DFT results

r²SCAN+rVV10 predicts that the band of the Si-H stretch of SiH bonded to two Si (one mode per cell) at the reacting site after the step Cl* + H* → HCl(g) (with both atoms from the first of two neighbouring top atoms that aren't dimerised (SiH-Cl and SiH-H); each site atom also has an outer H) on H/Si(001)-(2×1) (fully covered apart from the reacting sites) (cell area 2.4 nm²) (remark: the product may have lower forms) has an average length of the stretching bonds of 1.492 Å and a longitudinal interatomic force constant (Cartesian IFC) of the bond of 16.2 eV/Å².
PBEsol gives the band of the N-H stretch of hydrogen-bonded NH2 bonded to Al (one mode per cell) at the reacting site after the step N-H* + SiMe3(NMe2) → N-SiMe3* + HNMe2 on AlN(10-10) with all Al on-top sites singly occupied by NH2 and all N on-top sites by H (cell area 0.9 nm²) (remark: the product may have lower forms) an average length of the stretching bonds of 1.031 Å.
PBEsol predicts that the band of the O-H stretch of hydrogen-bonded OH bonded to two Hf (one mode per cell) at the reacting site before the step O-H* + O-HfCl3* → (O)2HfCl2* + HCl (earlier: HfCl4 binds at O-H and loses Cl as HCl) on hydroxylated m-HfO2(-111) with 2.3 terminal and 2.3 bridging OH groups per nm² (cell area 1.3 nm²) has an average length of the stretching bonds of 1.038 Å.
r²SCAN+rVV10 predicts that the band of the symmetric N-H stretch of hydrogen-bonded NH2 bonded to Hf and Si (one mode per cell) at the reacting site after the step N-H* + Hf(OMe)4 → N-Hf(OMe)3* + MeOH on β-Si3N4(0001) with 6.0 NH2 and 6.0 NH per nm² (1.5 nm² cell) (remark: the product may have lower forms) has an average length of the stretching bonds of 1.019 Å, a longitudinal interatomic force constant (Cartesian IFC) of the bond of 39.1 eV/Å² and a H···O hydrogen bond distance of 2.05 Å.
r²SCAN+rVV10 gives the band of the antisymmetric C-H stretch of CH3 bonded to N (the lower in wavenumber of 2 such; 9 modes per cell) at the reacting site after the step Ge-H* + Hf(NMe2)4 → Ge-Hf(NMe2)3* + HNMe2 on (2×1)-reconstructed Ge(100) surface with each dimer atom capped by a single H (cell area 1.3 nm²) (remark: the product may have lower forms) an average length of the stretching bonds of 1.101 Å and a longitudinal interatomic force constant (Cartesian IFC) of the bond of 27.6 eV/Å².
rev-vdW-DF2 gives the band of the Si-O stretch of OH bonded to Si (mixed with the motion of the slab's own bonds; bend of OH bonded to Si; one mode per cell) at the reacting site after the step O-H* + O-SiCl3* → (O)2SiCl2* + HCl (earlier: SiCl4 binds at O-H and loses Cl as HCl) on amorphous SiO2 with 4.1 OH per nm² (1.5 nm² cell) (remark: one small patch, and a learned potential made the glass; the product may have lower forms) an average length of the stretching bonds of 1.613 Å.
PBEsol gives the band of the Hf-O stretch of O bonded to two Al and Hf (mixed with the skeletal bend at Al bonded to six O; Al-O stretch of O bonded to two Al and Hf; one mode per cell) at the reacting site after the step O-HfCl3* + H2O → O-HfCl2(OH)* + HCl (earlier: HfCl4 binds at O-H and loses Cl as HCl) on hydroxylated α-Al2O3(0001) surface with 15.3 bridging OH groups per nm² (cell area 1.4 nm²) (remark: the product may have lower forms) an average length of the stretching bonds of 1.978 Å.
PBEsol gives the band of the Ru-C stretch of CH bonded to two C and Ru (mixed with the Ru-N stretch of NH bonded to C and Ru; the lower in wavenumber of 2 such; one mode per cell) at the reacting site after the step aniline → NHPh* + H* (aniline dissociates at a bond to H) on bare Ru(0001) surface (cell area 1.0 nm²) (remark: the product may have lower forms) an average length of the stretching bonds of 2.130 Å.
PBEsol predicts that the band of the S-H stretch of SH2 bonded to Zn (the 6th highest in wavenumber of 6 such; one mode per cell) on H2S/zb-ZnS(110) (one molecule per top-layer Zn, 1/3 dissociated into SH and H) (cell area 1.2 nm²) has an average length of the stretching bonds of 1.424 Å.